Computed values

crystal & symmetry & case & method & remark & result \\
\hline
Ca2ScVO6 & P4/mmm & - & r²SCAN & - & DOS near E_F (about ±0.2 eV) 0.085 states/eV per atom \\
GaSb (gallium(III) antimonide) & P2/m & using the GaBi cell parameters & mBEEF & - & DOS near E_F (about ±0.2 eV) 0.471 states/eV per atom; average Fermi velocity 10.41 10⁵ m/s \\
B2 PdCu & Pm-3m & - & WC & doubtful: the average over energy may be far from the value at the Fermi level itself, and can even change the other way & DOS near E_F (about ±0.2 eV) 1.030 states/eV per atom \\
MoSn2S2Se4 & P3m1 & at 3 gigapascals & r²SCAN & - & DOS near E_F (about ±0.2 eV) 0.162 states/eV per atom \\
CuSnS3 & P21/m & - & vdW-DF-C09 & - & DOS near E_F (about ±0.2 eV) 0.320 states/eV per atom \\
TaPtGe & P21/m & - & MS-PBEl & - & DOS near E_F (about ±0.2 eV) 0.360 states/eV per atom \\
TaCo & Pm-3m & - & mBEEF & not the ground state & DOS near E_F (about ±0.2 eV) 0.356 states/eV per atom; average Fermi velocity 5.039 10⁵ m/s; DOS spin polarization near E_F 24.87 %; maximum local spin moment 1.635 Bohr magnetons \\
ordered Hf0.5Zr0.5Zn2 & Immm & - & LDA & - & DOS near E_F (about ±0.2 eV) 0.706 states/eV per atom \\
NiIn4Ag & P4/mmm & (001) in-plane biaxial strain of +1.5%, no out-of-plane cell relaxation & LDA & - & DOS near E_F (about ±0.2 eV) 0.422 states/eV per atom \\
FeRhPdMn & I-4m2 & - & GGA-PBEsol & - & DOS near E_F (about ±0.2 eV) 0.747 states/eV per atom; average Fermi velocity 3.092 10⁵ m/s; DOS spin polarization near E_F 34.79 %; maximum local spin moment 3.311 Bohr magnetons \\
YFe2S6 & P-31m & - & GGA-PBEsol & - & DOS near E_F (about ±0.2 eV) 0.486 states/eV per atom; DOS spin polarization near E_F -4.12 %; maximum local spin moment 0.346 Bohr magnetons \\
Ni8N & Fm-3m & [001] axis strained uniaxially by +1.5% & rMS-RPBEl & - & DOS near E_F (about ±0.2 eV) 1.137 states/eV per atom; DOS spin polarization near E_F -45.36 %; maximum local spin moment 0.774 Bohr magnetons \\
In2Al3N4Sb & Imm2 & - & MS1 & - & DOS near E_F (about ±0.2 eV) 0.135 states/eV per atom \\
AlB4NP4 & R3m & at 5 gigapascals & LDA & - & DOS near E_F (about ±0.2 eV) 0.172 states/eV per atom \\
MnCo & Pm-3m & - & r²SCAN+SOC & - & DOS near E_F (about ±0.2 eV) 0.732 states/eV per atom; maximum local spin moment 3.032 Bohr magnetons; largest magnitude of the atomic orbital moment μ_L 0.024 Bohr magnetons \\
FeCo3 & P-6m2 & - & HSE & - & DOS near E_F (about ±0.2 eV) 0.466 states/eV per atom; DOS spin polarization near E_F -51.37 %; maximum local spin moment 3.133 Bohr magnetons \\
Sc2RuAu & Fm-3m & using the Sc2RuPd cell parameters & r²SCAN & - & DOS near E_F (about ±0.2 eV) 0.521 states/eV per atom; average Fermi velocity 6.252 10⁵ m/s; G_H 35.99 GPa; isotropic Young's modulus in the Voigt–Reuss–Hill (VRH) scheme 100.7 GPa; elastic constant C11 185.5 GPa; elastic constant C12 156.4 GPa \\
Au2Ag2Sn3 & Amm2 & - & HSE03 & - & DOS near E_F (about ±0.2 eV) 0.308 states/eV per atom \\
LuGa2Al2 & I4/mmm & (001) in-plane biaxial strain of +2%, no out-of-plane cell relaxation & AM05 & - & DOS near E_F (about ±0.2 eV) 0.427 states/eV per atom \\
ScCuAl4Ge2 & R-3m & - & GGA-PBEsol & - & DOS near E_F (about ±0.2 eV) 0.199 states/eV per atom \\
Sc3TiPd4 & I4/mmm & -2% biaxial strain in the (001) plane & GGA-PBEsol & - & DOS near E_F (about ±0.2 eV) 0.952 states/eV per atom; E_strain 4.892 meV/atom; half-trace of the in-plane stress tensor (compression negative) -2.106 GPa \\
Ba3C & Cmme & - & r²SCAN+D3(BJ) & - & DOS near E_F (about ±0.2 eV) 1.317 states/eV per atom \\
NbPt8 & I4/mmm & - & r²SCAN & - & DOS near E_F (about ±0.2 eV) 0.847 states/eV per atom \\
CaCuO2 & Cmmm & -3% equibiaxial strain in (010) & r²SCAN & - & DOS near E_F (about ±0.2 eV) 0.271 states/eV per atom; E_strain 20.12 meV/atom; half-trace of the in-plane stress tensor (compression negative) -9.688 GPa \\